Computed values

Pca2₁ ZrO2 with 6.25% Y on cation sites, compensated by vacancies on 1.56% of O sites, film constrained in plane to the (001) net of the polar phase, biaxially strained by +2%, own lowest-energy orientation, alloy modeled by one Zr30Y2O63 SQS by HSE06 on r2SCAN+rVV10 geometries (remark: not checked against measurements) → total energy difference with respect to the Pca2_1 ferroelectric film -14.7 meV per formula unit